First-principles data

With r2SCAN, we obtain for FePt3 (No. 59) an occupation n_3d per Fe atom of 6.4, a centroid of the occupied Fe 3d PDOS (EF = 0) of -3.85 eV, an occupation n_5d per Pt atom of 9.0 and a centroid of the occupied Pt 5d PDOS (EF = 0) of -3.54 eV.
With r2SCAN, we obtain for Zr3Rh4Ge4 (No. 71) a D(EF) of 0.52 per eV per atom.
Calculations on Ag2SiTe3 (No. 9) with r2SCAN+rVV10 yield an n-type DOS effective mass of 0.13 m_0, a conduction-band effective DOS at 300 K of 1.1e+18 cm⁻³, an energy distance from the lowest conduction band to the next of 0.58 eV, a hole mass of 0.50 m_0, a DOS effective mass m*_DOS (holes) of 1.2 m_0 and an effective density of states in the valence band at 300 K of 3.1e+19 cm⁻³.
With r2SCAN, we obtain for Rh8Sn (No. 139) a hyperbolic window width of 0.00 eV and a mean interband ε″ (800–2500 nm) of 87.